Computed values

Crystal & Functional & Remark & Result \\
\hline
AlP(110) on a CuInS$_{2}$(110) substrate, fit 2 & r2SCAN+rVV10 with HSE06 band edges & this method missed its lab check & band offset VBM(AlP) − VBM(CuInS$_{2}$) -0.49 eV; band offset CBM(AlP) − CBM(CuInS$_{2}$) 0.58 eV \\
SnO$_{2}$(100) on a SnSe(100) [Pnma] substrate & r2SCAN+rVV10 with HSE06 band edges & - & band offset VBM(SnO$_{2}$) − VBM(SnSe) -3.57 eV; band offset CBM(SnO$_{2}$) − CBM(SnSe) -1.70 eV \\
ScAlN$_{2}$(100) [wurtzite (11-20)] on a Sb$_{2}$AsS$_{2}$(20-1) substrate & r2SCAN+rVV10 with HSE06 band edges & - & band offset VBM(ScAlN$_{2}$) − VBM(Sb$_{2}$AsS$_{2}$) -1.04 eV; band offset CBM(ScAlN$_{2}$) − CBM(Sb$_{2}$AsS$_{2}$) 2.56 eV \\
Pmc21 InGaN2(010) [wurtzite (10-10)] on Pnma LaRhO3(110) & r2SCAN+rVV10 with HSE06 band edges & - & band offset VBM(InGaN$_{2}$) − VBM(LaRhO$_{3}$) 0.00 eV; band offset CBM(InGaN$_{2}$) − CBM(LaRhO$_{3}$) -0.55 eV \\